Simulation summary

Interstitial P in 3C-SiC [F-43m] (charge +5, no free-carrier scattering) was studied in HSE06 (partly with r2SCAN force constants) + T-matrix and Boltzmann transport (remark: the same calculation in r2SCAN missed its lab check on dopants that give free carriers; the defect's scattering is probably a little low; may not be converged in the phonon mesh), where its lattice thermal conductivity κ_L (300 K, 1e17 defects/cm³) equals 540 W/m-K, its phonon heat conductivity for 1 × 10¹⁸ defects per cubic centimetre at 300 K equals 528 W/m-K, its κ_L at 300 K with 1 × 10¹⁹ defects/cm³ equals 452 W/m-K and its lattice thermal conductivity (LTC) with 1 × 10^20 defects/cm^3 at T = 300 K equals 269 W/m-K. interstitial hydrogen in amorphous indium gallium zinc oxide (In:Ga:Zn = 2:2:1) (structure 8, 168 atoms per cell) was studied in DD-PBE0 (remark: a learned potential made the glass; the activation energy is too high, to judge by measurements), where its long-range migration enthalpy E_m from the ground-state site, q = +1 equals 1.28 eV. The reaction N-H* + N-SiH2I* → (N)2SiH2* + HI (later ligand exchange; following N-H* + SiH2I2 → N-SiH2I* + HI; the grafted Si is bonded to one NH of the surface) on β-Si3N4(0001) with 6.0 NH2 and 6.0 NH per nm² (1.50 nm² cell) was studied in rev-vdW-DF2//r2SCAN+rVV10 (remark: r2SCAN+rVV10 missed its lab check on barriers), where its reaction barrier equals 0.80 eV, its ΔE‡_rev (adsorbed products) equals 0.68 eV and its maximum uphill energy along the full pathway through desorption, from any state to any later one equals 1.03 eV. Within r2SCAN-D4//ωB97X-D3(BJ), an intermediate of the gas-phase ligand exchange Ni(acac)2 + BH3 → NiH(acac) + BH2OC(CH3)(CHC(CH3)(O)) (triplet, with both the old and the new bonds; acac: acetylacetonate) (remark: not checked against measurements; a ground state's spin is unsure) is found to have a H − H(separated reactants) at 298 K of -106.6 kJ/mol. Within transition-state theory on RPBE//r2SCAN+rVV10, the etch step *Ru + *Cl → RuCl(g) (the Ru is an adatom, and takes Cl from the terrace) on Ru(0001) with a terrace Cl coverage of 1.0 nm⁻² (1.01 nm^2 surface supercell) (remark: not checked against measurements; a structure isn't fully relaxed; the products lie above the transition state) is found to have a log10 of the rate coefficient for barrier crossing in s⁻¹ at 25 °C of 6.2, a log10 of the rate coefficient for barrier crossing in s⁻¹ at 250 °C of 9.2 and a log10 of the rate coefficient for barrier crossing in s⁻¹ at 600 °C of 10.8. Within PBEsol, the step edge parallel to [1-11] between (110) terraces of Mo (molybdenum) [Im-3m] (vicinal model: unreconstructed (6 5 -1), single-height steps, terrace width = 14.1 Å) (remark: the same calculation in r2SCAN+rVV10 missed its lab check) is found to have a formation energy per step-edge period of 453 meV and a step energy per unit length of 167.2 meV/Å. The reaction O-H* + Hf(MeCp)2Me2 → O-Hf(MeCp)2Me* + CH4 (Hf(MeCp)2Me2 = dimethylbis(methylcyclopentadienyl)hafnium) on amorphous HfO₂ with 6.7 OH/nm² (simulation cell cross-section 1.19 nm²) was studied in rev-vdW-DF2//r2SCAN+rVV10 (remark: not checked against measurements; one patch of a glass that a learned potential made), where its E(adsorbed products) − E(separated reactants) equals -2.51 eV, its ΔE_r for non-interacting reactants going to non-interacting products equals -2.28 eV, its reaction energy including product desorption, relative to the separated reactants, with the surface annealed equals -2.41 eV and its by-product desorption energy equals 0.23 eV. MoH2Cp2 adsorbed on Si-terminated tetragonal MoSi2(112) was studied in RPBE//rev-vdW-DF2 (remark: the same calculation in rev-vdW-DF2 missed its lab check; some starts fell apart, so it may be short-lived), where its binding energy to the surface (negative if bound) equals -0.10 eV and its ΔE_f (vs. Mo(s), CH₄(g), H₂(g)) equals 13.02 eV. adsorption of OH on fluorinated anatase TiO₂(101) bearing 5.2 terminal and 5.2 bridging F per nm² (undissociated, 0.86 molecules/nm²) was studied in RPBE-D3//r2SCAN+rVV10 (remark: not checked against measurements), where its ΔE_ads (negative means binding) equals -0.12 eV. MeNH2 adsorbed on α-quartz SiO2(0001) with 9.7 geminal silanols per nm² (undissociated, 0.70 molecules/nm²) was studied in rev-vdW-DF2//r2SCAN+rVV10 (remark: the same calculation in r2SCAN+rVV10 missed its lab check), where its ΔE_ads (negative means binding) equals -0.72 eV. An S atom (bonded to 2 C) of intact adsorbed thiophene on bare Si(100), with buckled dimers (p(2×2)) (coverage 0.85 per nm²) was studied in r2SCAN ΔSCF on r2SCAN+rVV10 geometries (remark: not checked against measurements), where its core-level S 2p3/2 binding-energy shift (relative to S bonded to 2 C in gaseous thiophene) equals -2.43 eV, its initial-state part of the S 2p3/2 shift (relative to S bonded to 2 C in gaseous thiophene) equals -0.11 eV and its final-state (screening) part of the S 2p3/2 shift (relative to S bonded to 2 C in gaseous thiophene) equals -2.32 eV. An O atom (bonded to 1 In, 1 Ga and 1 Zn at 1.83 to 2.08 Å) in amorphous InGaZnO₄ with a low mass density of 4.75 g cm⁻³ (quenched sample no. 1, free of defects) was studied in r2SCAN (remark: such values missed their lab check; a learned potential made the glass), where its ¹⁷O QCC (C_Q) equals 4.44 MHz and its asymmetry parameter η of the electric field gradient tensor equals 0.49.